Simulation summary

crystal; space group; system; method; remark; ³¹P isotropic hyperfine interaction a_iso [MHz]; b(³¹P) (A∥ = a + 2b) [MHz]
zinc blende GaP; -; interstitial H atom complexed with the P vacancy (H_i–V_P), charge -1, spin 1/2, about Cs symmetry, nucleus: P with 4 Ga at 2.35 to 2.39 Å, 2.39 Å from the atom with the most spin, mean of 2 alike; HSE06 hybrid DFT; the isotropic part lacks core polarization; 103; 14.1
quartz (SiO2); #154; Sn at the Si position complexed with P at the Si position (SnSi–PSi), charge 0, spin 1/2, about C1 symmetry, nucleus: P with 4 O at 1.49 to 1.55 Å, part of the defect, 3.19 Å from the atom with the most spin; HSE06 hybrid DFT; the isotropic part lacks core polarization; -0.58; 3.14
zinc blende InP; -; P vacancy complexed with Si at the In position (VP–SiIn), charge +1, spin 1/2, about Cs symmetry, nucleus: P with 4 In at 2.55 to 2.57 Å, 6.27 Å from the atom with the most spin; r2SCAN on HSE06 geometries; the isotropic part lacks core polarization; 34.0; 6.52
ZrSiO4; I41/amd; N on O's site next to P on Si's site, charge +1, spin 1/2, about Cs symmetry, nucleus: P with 3 O at 1.54 Å and 1 N at 1.63 Å, part of the defect, 1.63 Å from the atom with the most spin; r2SCAN on HSE06 geometries; the isotropic part lacks core polarization; -82.9; -2.01
3C-SiC; F-43m; P on Si's site next to a vacancy of Si, 3C polytype, charge -1, spin 1, about Cs symmetry, nucleus: P with 4 C at 1.70 to 1.85 Å, part of the defect, 3.71 Å from the atom with the most spin; PBEsol on HSE06 geometries; "the isotropic part lacks core polarization; in a test radical the isotropic part was over 25% off the all-electron value"; 0.22; 0.54
alpha-GaN; -; P at the N position complexed with Mn at the Ga position (PN–MnGa), charge +1, spin 3/2, about Cs symmetry, nucleus: P with 1 Mn at 2.21 Å and 3 Ga at 2.25 to 2.26 Å, part of the defect, 2.21 Å from the atom with the most spin; DD-PBE0 on HSE06 geometries; the isotropic part lacks core polarization; -46.2; -20.0